Computed values

ordered AlP₀.₂As₀.₈ (Cm) / GGA-PBEsol / smallest interatomic separation 2.377 Å
MoP₂ (molybdenum diphosphide) (C2/m) / GGA-PBEsol / smallest interatomic separation 2.196 Å
ordered MnSi₀.₅Ge₀.₅ (P2₁) / GGA-PBE / smallest interatomic separation 2.297 Å
wilkmanite (Ni3Se4) (C2/m) / r²SCAN / smallest interatomic separation 2.383 Å
Cd3HgS2Se2 (Cm) / GGA-PBE / smallest interatomic separation 2.585 Å
HfTa₂Nb₂C₅ (Cm) / GGA-PBEsol / smallest interatomic separation 2.213 Å
Te8Se (C2) / GGA-PBEsol / smallest interatomic separation 2.689 Å
ordered K₀.₈Na₀.₂Cl (C2/m) / GGA-PBE / smallest interatomic separation 2.969 Å
NaBiO₂ (C2/c) / GGA-PBE / smallest interatomic separation 2.140 Å
HfTa₄C₅ (tetratantalum hafnium pentacarbide) (C2/m) / GGA-PBEsol / smallest interatomic separation 2.211 Å
Al₄SiO₈ (C2/m) / GGA-PBEsol / smallest interatomic separation 1.740 Å
AlBNP (Cm) / GGA-PBEsol / smallest interatomic separation 1.561 Å
Ni3Sn4 (C2/m) / GGA-PBE / smallest interatomic separation 2.556 Å
wolframite-type zinc tungstate / GGA-PBE / smallest interatomic separation 1.803 Å
Ni3P2Cl2 (C2/m) / GGA-PBE / smallest interatomic separation 2.242 Å
NiCu (C2/m) / GGA-PBEsol / smallest interatomic separation 2.431 Å